Simulation summary

DFT (PBEsol) gives intergranular diffusion of Co along the Σ5 (001) twist grain boundary of fcc Cu (remark: the same calculation in r2SCAN missed its lab check) a segregation energy from its most stable site in bulk Cu (negative if bound) of 0.17 eV.